We ran PBEsol on B substituting for C in Si2CGe [P3m1] (1 in 9) (remark: doubtful) and found that its substitution energy E_sub is -1.47 eV. We ran PET-OMat-S (machine-learned potential) on substitutional I on the Se site (site 2 of 4) in NbW3Se8 [P-6m2] (1-in-24 replacement) (remark: doubtful: it includes the strain energy of another functional's geometry) and found that its substitution energy E_sub is 1.53 eV. When substitutional Al on the Si site in ZrBeSi [P63/mmc] (1-in-8 replacement) is calculated with PET-OMat-S (machine-learned potential), the substitution energy E_sub is 1.22 eV. We ran LDA on substitutional Ge on the Ga site in chalcopyrite LiGaTe2 (1-in-10 replacement) (remark: doubtful: it includes the strain energy of another functional's geometry) and found that its substitution energy E_sub is 1.41 eV. When B substituting for C in Nb2CP [P63/mmc] (1 in 8) is calculated with r2SCAN, the substitution energy E_sub is -0.23 eV. When substitutional Sb on the Se site (site 1 of 3) in ordered MoS0.5Se1.5 [P3m1] (1-in-12 replacement) is calculated with MACE-MPA-0+D3(BJ) (machine-learned potential), the substitution energy E_sub is 1.46 eV. When substitutional Sb on the Si site (site 1 of 4) in Sn2Si4C5Ge [Cm] (1-in-12 replacement) is calculated with r2SCAN+SOC (remark: doubtful: it includes the strain energy of another functional's geometry), the substitution energy E_sub is 3.48 eV. When substitutional Al on the Pb site in Pb2Bi2Te5 [P-3m1] (1-in-8 replacement) is calculated with r2SCAN (remark: doubtful: it includes the strain energy of another functional's geometry), the substitution energy E_sub is 0.31 eV. We ran r2SCAN on substitutional B on the Si site (site 3 of 5) in ordered Sn0.375Si0.625 [P3m1] (1-in-20 replacement) and found that its substitution energy E_sub is 0.50 eV. When As substituting for Si in Ba3Al3SiGe2 [R32] (1 in 4) is calculated with PBE, the substitution energy E_sub is -0.63 eV. We ran PBEsol on substitutional Ga on the Ge site in ThNi2Ge2 [I4/mmm] (ε_biaxial = +0.75%, strain plane (001) in the ordered-cell basis, doping level 1/10) and found that its substitution energy E_sub is 0.43 eV. When substitutional O on the N site (site 2 of 2) in β-Sn3N4 (1-in-16 replacement) is calculated with PBE, the substitution energy E_sub is -2.39 eV. We ran PET-OMAD-S (machine-learned potential) on substitutional Te on the Sb site (site 1 of 2) in Ga3AsSb2 [P3m1] (1-in-8 replacement) and found that its substitution energy E_sub is -0.23 eV. We ran r2SCAN+SOC on substitutional B on the C site (site 4 of 4) in ordered SnSi1.5Ge0.5C2 [Cm] (1-in-12 replacement) (remark: doubtful: it includes the strain energy of another functional's geometry) and found that its substitution energy E_sub is -0.35 eV. When Sn substituting for Mg (site 2 of 2) in Mg2GeSiO6 [R3] (1 in 8) is calculated with PET-OMat-S (machine-learned potential), the substitution energy E_sub is 5.77 eV. We ran PBEsol on substitutional Ga on the Si site (site 2 of 2) in alpha-Si3N4 (1-in-12 replacement) (remark: doubtful: it includes the strain energy of another functional's geometry) and found that its substitution energy E_sub is 3.56 eV. We ran LDA on substitutional Ge on the As site (site 5 of 5) in Ga2Al4PAs5 [P3m1] (1-in-15 replacement) and found that its substitution energy E_sub is 1.76 eV. When substitutional Te on the P site in GaP [P3m1] (1-in-18 replacement) is calculated with LDA (remark: doubtful: it includes the strain energy of another functional's geometry), the substitution energy E_sub is 1.31 eV. When substitutional Ga on the C site in LiC [Immm] (1-in-16 replacement) is calculated with PBE (remark: doubtful: it includes the strain energy of another functional's geometry), the substitution energy E_sub is 3.82 eV. We ran revPBE on substitutional Pd on the Ag site (site 1 of 4) in Ag2BiO3 [Pc] (1-in-8 replacement) (remark: doubtful: it includes the strain energy of another functional's geometry) and found that its substitution energy E_sub is -1.17 eV. When substitutional Au on the Ni site (site 1 of 2) in ordered NiHf0.5Ti0.5O3 [R3] (1-in-8 replacement) is calculated with PBEsol, the substitution energy E_sub is 3.13 eV. When substitutional Pb on the In site in InBi [F-43m] (1-in-16 replacement) is calculated with PBEsol (remark: doubtful), the substitution energy E_sub is 0.50 eV. We ran PBE+D3(BJ) on Sb substituting for Te (9-fold site) in TaW3S6Te2 [P3m1] (1 in 6) and found that its substitution energy E_sub is 0.10 eV. We ran PBEsol on substitutional Ni on the Cu site in Al2MnCu [P4/mmm] (1-in-8 replacement) and found that its substitution energy E_sub is -0.90 eV. We ran r2SCAN on substitutional Mg on the In site in wurtzite InN [P63mc] (1-in-18 replacement) and found that its substitution energy E_sub is -0.06 eV. We ran PET-MAD-S 1.6 (machine-learned potential) on substitutional In on the Cd site in wurtzite CdS (1-in-18 replacement) and found that its substitution energy E_sub is 0.23 eV. When N substituting for O (site 3 of 3) in Ta2O5 [Cmmm] (1 in 20) is calculated with LDA, the substitution energy E_sub is 4.89 eV. When substitutional Br on the S site in ordered SnS0.5Se1.5 [P2/m] (1-in-4 replacement) is calculated with optB88-vdW (remark: doubtful: it includes the strain energy of another functional's geometry), the substitution energy E_sub is -0.52 eV. We ran PET-MAD-S 1.6+D3(BJ) (machine-learned potential) on substitutional S on the Se site (site 2 of 2) in 3R-MoSe2 (1-in-24 replacement) and found that its substitution energy E_sub is -0.46 eV. When substitutional Zn on the Cu site in CuAlTe2 [R-3m] (1-in-7 replacement) is calculated with SCAN (remark: doubtful: it includes the strain energy of another functional's geometry), the substitution energy E_sub is -0.46 eV. We ran MACE-MPA-0 (machine-learned potential) on N substituting for O in Cd2ZrO4 [I41/amd] (1 in 16) and found that its substitution energy E_sub is 4.16 eV. When substitutional Sb on the Te site (next to 3 Pt) in HfPtSe2Te2 [P3m1] (1-in-8 replacement) is calculated with r2SCAN+D3(BJ), the substitution energy E_sub is 0.41 eV.